Calculated properties

With PBEsol, we obtain for Si: silicon with 2 O and 1 H added, in charge state −1, structure c03d08 an E − E_start of -0.76 eV.